First-principles data

Q: What does r2SCAN on r2SCAN+rVV10 geometries give for a Cl atom (bonded to Si; accepting 2 H bonds from O; one of 2 alike) of intact adsorbed Si2Cl6 on hydroxylated α-Al2O3(0001) (15.3 bridging OH/nm²) (surface concentration Γ = 0.73 nm⁻²) (remark: partly dissociated, with a bond stretched by over 18%; a bond of the surface opens)?
A: The Bader charge of Cl (ground state) is -0.70 e, the Bader charge of Cl (with the core hole, counting its charge) is 0.01 e, the adsorbate's gain of Bader electrons with the core hole (which overstates the charge transfer) is 0.15 and the range of the initial-state Cl 2p3/2 shifts over the like atoms (highest less lowest) is 0.30 eV.

Q: What does r2SCAN on r2SCAN+rVV10 geometries give for a Cl atom (no bond to the surface; accepting 4 H bonds from O) of reacted Si2Cl6 (split into Cl5Si2 (on O) and Cl (with no bond to the surface)) on amorphous HfO2 bearing 6.7 OH groups per square nanometer (surface concentration Γ = 0.84 nm⁻²) (remark: one small patch, and a learned potential made the glass; other products may be lower)?
A: The Bader charge of Cl (ground state) is -0.76 e, the Bader charge of Cl (with the core hole, counting its charge) is 0.03 e and the adsorbate's gain of Bader electrons with the core hole (which overstates the charge transfer) is 0.18.

Task: estimate the r2SCAN on r2SCAN+rVV10 geometries result for a Cl atom (bonded to Si; accepting an H bond from O; one of 3 alike) of intact adsorbed SiCl4 on amorphous InGaZnO4 with 6.9 OH per nm² (coverage 0.86 per nm²) (remark: one small patch, and a learned potential made the glass; the surface is metastable, as it has a lower form; at best metastable, as a reacted form is lower).
Answer: Bader charge of Cl (ground state) -0.75 e, Bader charge of Cl (with the core hole, counting its charge) 0.01 e, adsorbate's gain of Bader electrons with the core hole (which overstates the charge transfer) 0.16 and range of the initial-state Cl 2p3/2 shifts over the like atoms (highest less lowest) 0.20 eV

Task: estimate the r2SCAN on r2SCAN+rVV10 geometries result for a Cl atom (bonded to 3 Ru of the surface; one of 2 alike) of reacted GeCl4 (split into Cl2Ge (on O and Ru) and 2 × Cl (on Ru)) on Ru(0001), with a quarter layer of O in hcp hollows (2×2) (coverage 0.99 per nm²) (remark: other products may be lower).
Answer: Bader charge of Cl (ground state) -0.41 e, Bader charge of Cl (with the core hole, counting its charge) 0.01 e and adsorbate's gain of Bader electrons with the core hole (which overstates the charge transfer) 0.64

Task: estimate the r2SCAN on r2SCAN+rVV10 geometries result for a Cl atom (bonded to Nb; Cl-Nb 2.32 Å; one of 2 alike) of gaseous niobium pentachloride (NbCl5) (one molecule in free space).
Answer: Bader charge of Cl (ground state) -0.50 e and Bader charge of Cl (with the core hole, counting its charge) 0.10 e

Task: estimate the r2SCAN on r2SCAN+rVV10 geometries result for a Cl atom (in Cl2Hf; bonded to Hf; one of 2 alike) of the adsorbed product of the step O-H* + O-HfCl3* → (O)2HfCl2* + HCl (earlier: HfCl4 binds at O-H and loses Cl as HCl) on α-cristobalite SiO2 (101) with silanol number αOH = 4.9 nm⁻² (single silanols) (surface concentration Γ = 0.61 nm⁻²) (remark: the product may have lower forms).
Answer: Bader charge of Cl (ground state) -0.59 e, Bader charge of Cl (with the core hole, counting its charge) 0.13 e, adsorbate's gain of Bader electrons with the core hole (which overstates the charge transfer) 0.20 and range of the initial-state Cl 2p3/2 shifts over the like atoms (highest less lowest) 0.34 eV

Q: What does r2SCAN on r2SCAN+rVV10 geometries give for a Cl atom (in AlCl2; bonded to Al) of the adsorbed product of the step AlCl3 → AlCl2* + Cl* on bare Rh(111) (coverage 1.01 per nm²) (remark: the product may have lower forms)?
A: The Bader charge of Cl (ground state) is -0.80 e, the Bader charge of Cl (with the core hole, counting its charge) is -0.04 e and the adsorbate's gain of Bader electrons with the core hole (which overstates the charge transfer) is 0.60.

Task: estimate the r2SCAN on r2SCAN+rVV10 geometries result for a Cl atom (bonded to Al, and to Ti of the surface; one of 3 alike) of intact adsorbed AlCl3 on bare, unpassivated (001) surface of the C54 polymorph of TiSi2 (surface concentration Γ = 0.64 nm⁻²) (remark: the thin slab distorts; the surface is metastable, as it has a lower form; at best metastable, as a reacted form is lower; a bond of the surface opens).
Answer: Bader charge of Cl (ground state) -0.77 e, Bader charge of Cl (with the core hole, counting its charge) -0.09 e, adsorbate's gain of Bader electrons with the core hole (which overstates the charge transfer) 0.47 and range of the initial-state Cl 2p3/2 shifts over the like atoms (highest less lowest) 0.15 eV

Q: What does r2SCAN on r2SCAN+rVV10 geometries give for a Cl atom (in ClH2Si; bonded to Si) of the adsorbed product of the step SiH2Cl2 → SiH2Cl* + Cl* on bare Mo(110) (coverage 0.89 per nm²) (remark: the product may have lower forms)?
A: The Bader charge of Cl (ground state) is -0.74 e, the Bader charge of Cl (with the core hole, counting its charge) is -0.06 e and the adsorbate's gain of Bader electrons with the core hole (which overstates the charge transfer) is 0.70.

Q: What does r2SCAN on r2SCAN+rVV10 geometries give for a Cl atom (bonded to Mo) of intact adsorbed MoCl5 on bare RuAl(110) surface (surface concentration Γ = 1.00 nm⁻²) (remark: at best metastable, as a reacted form is lower)?
A: The Bader charge of Cl (ground state) is -0.49 e.

Q: What does r2SCAN on r2SCAN+rVV10 geometries give for a Cl atom (bonded to Ta) of intact adsorbed TaCl5 on bare Cu(111) surface (surface concentration Γ = 1.14 nm⁻²) (remark: a charge-transfer final state, so the main line may lie higher)?
A: The Bader charge of Cl (with the core hole, counting its charge) is 0.02 e and the adsorbate's gain of Bader electrons with the core hole (which overstates the charge transfer) is 0.95.

Task: estimate the r2SCAN on r2SCAN+rVV10 geometries result for a Cl atom (bonded to Si of the surface) of reacted BCl3 (split into BCl2HO (with OH from the slab, with no bond to the surface) and Cl (on Si)) on OH/H-terminated Si(100)-(2×1) (one of each per dimer, all OH on the same side of the dimer row) (surface concentration Γ = 0.85 nm⁻²) (remark: other products may be lower).
Answer: Bader charge of Cl (ground state) -0.76 e, Bader charge of Cl (with the core hole, counting its charge) -0.03 e and adsorbate's gain of Bader electrons with the core hole (which overstates the charge transfer) 0.23